Computed values

| Compound | Space group | Theory | Remark | Result | expt. |
|---|---|---|---|---|---|
| Y4Sc3As3 | P6_3mc | PBE | - | largest atomic magnetic moment 0.09 μB; saturation magnetization 0.04 T; absolute value of the spin polarization at EF 22 %; energy gain of the FM state over the most stable alternative spin configuration 2 meV per magnetic atom | - |
| CrNi3B4 | Cmc2_1 | r2SCAN | - | largest atomic magnetic moment 1.49 μB; saturation magnetization 0.32 T; absolute value of the spin polarization at EF 3 %; energy gain of the FM state over the most stable alternative spin configuration 15 meV per magnetic atom | - |
| KMnPO4·H2O | Pmn21 | r2SCAN+U | - | largest atomic magnetic moment 4.21 μB; saturation magnetization 0.00 T; energy gain of the FM state over the most stable alternative spin configuration -9 meV per magnetic atom | - |
| MgNi3O6 | R3 | r2SCAN | - | largest atomic magnetic moment 1.45 μB; saturation magnetization 0.26 T; energy gain of the FM state over the most stable alternative spin configuration 2.9 meV per magnetic atom | - |
| CrTiTaO6 | P4_2nm | r2SCAN+U | - | largest atomic magnetic moment 2.43 μB; saturation magnetization 0.00 T; energy gain of the FM state over the most stable alternative spin configuration -2 meV per magnetic atom | - |
| Eu3AsI3 | I4_132 | r2SCAN+rVV10 | the magnetic order is undecided | largest atomic magnetic moment 6.86 μB; saturation magnetization 0.96 T; absolute value of the spin polarization at EF 100 % | - |
| MnCrO4 (manganese(II) chromate) | P2_1/c | r2SCAN+U | - | largest atomic magnetic moment 2.66 μB; saturation magnetization 1.04 T; energy gain of the FM state over the most stable alternative spin configuration 2.5 meV per magnetic atom | Mn0.5Cr0.5O2 (alloy, orthorhombically distorted rutile, CaCl2 type, Pnnm): saturation moment per atom = 0.107 μB |
| Na2Mn3Cl8 | R-3m | r2SCAN+U+rVV10 | the magnetic order is undecided | largest atomic magnetic moment 4.50 μB; saturation magnetization 0.00 T; energy gain of the FM state over the most stable alternative spin configuration 0.0 meV per magnetic atom | - |
| MnFeCo4Sn2 | P4/mmm | r2SCAN | - | largest atomic magnetic moment 3.50 μB; saturation magnetization 1.22 T; absolute value of the spin polarization at EF 77 %; energy gain of the FM state over the most stable alternative spin configuration 118 meV per magnetic atom | - |
| Li5Fe3Ga2O10 | Pm | r2SCAN+U | - | largest atomic magnetic moment 3.73 μB; saturation magnetization 0.00 T; energy gain of the FM state over the most stable alternative spin configuration -219 meV per magnetic atom | - |
| ScZrMnNi3 | R3m | r2SCAN | - | largest atomic magnetic moment 3.14 μB; saturation magnetization 0.42 T; absolute value of the spin polarization at EF 2 %; energy gain of the FM state over the most stable alternative spin configuration 62 meV per magnetic atom | - |
| ZnMnS2 | Pna2_1 | r2SCAN | - | largest atomic magnetic moment 4.14 μB; saturation magnetization 0.00 T; energy gain of the FM state over the most stable alternative spin configuration -103 meV per magnetic atom | - |
| HfVF8 | Cmmm | r2SCAN+rVV10 | - | largest atomic magnetic moment 0.76 μB; saturation magnetization 0.00 T; energy gain of the FM state over the most stable alternative spin configuration -2 meV per magnetic atom | - |
| LiMnN2 | I-42d | r2SCAN | - | largest atomic magnetic moment 1.48 μB; saturation magnetization 0.00 T; absolute value of the spin polarization at EF 0.0 %; energy gain of the FM state over the most stable alternative spin configuration -7.8 meV per magnetic atom | - |
| MnMoI6 | R3 | r2SCAN+U+rVV10 | - | largest atomic magnetic moment 4.46 μB; saturation magnetization 0.29 T; absolute value of the spin polarization at EF 100 %; energy gain of the FM state over the most stable alternative spin configuration 25 meV per magnetic atom | - |
| Cd2NiWO6 | R-3 | r2SCAN+U | - | largest atomic magnetic moment 1.72 μB; saturation magnetization 0.00 T; energy gain of the FM state over the most stable alternative spin configuration -8 meV per magnetic atom | - |
| NaFeF4 (sodium tetrafluoroferrate(III)) | P-1 | r2SCAN+U | - | largest atomic magnetic moment 4.08 μB; saturation magnetization 0.25 T; energy gain of the FM state over the most stable alternative spin configuration -75 meV per magnetic atom | - |
| PmCo5 | P6/mmm | r2SCAN | 4f moments left out | largest atomic magnetic moment 1.86 μB; saturation magnetization 1.09 T; absolute value of the spin polarization at EF 70 % | - |
| MnGaO2(OH)2 | Fdd2 | r2SCAN+U | - | largest atomic magnetic moment 3.36 μB; saturation magnetization 0.00 T; energy gain of the FM state over the most stable alternative spin configuration -9.4 meV per magnetic atom | - |
| CoMn(SeO3)2 | P2_1/c | r2SCAN+U | - | largest atomic magnetic moment 4.24 μB; saturation magnetization 0.00 T; energy gain of the FM state over the most stable alternative spin configuration -13 meV per magnetic atom | - |
| EuPd3 | Pm-3m | PBE | - | largest atomic magnetic moment 6.45 μB; saturation magnetization 1.03 T; absolute value of the spin polarization at EF 77 %; energy gain of the FM state over the most stable alternative spin configuration 5 meV per magnetic atom | - |
| ScCoAs | Pnma | PBE | - | largest atomic magnetic moment 0.59 μB; saturation magnetization 0.15 T; absolute value of the spin polarization at EF 23 %; energy gain of the FM state over the most stable alternative spin configuration 11 meV per magnetic atom | - |
| MgMnRhSn | I-4m2 | r2SCAN | - | largest atomic magnetic moment 3.99 μB; saturation magnetization 0.72 T; absolute value of the spin polarization at EF 16 % | - |
| NaV2O4 | P2_1/m | r2SCAN+U | the magnetic order is undecided | largest atomic magnetic moment 1.37 μB; saturation magnetization 0.42 T; energy gain of the FM state over the most stable alternative spin configuration 0.0 meV per magnetic atom | - |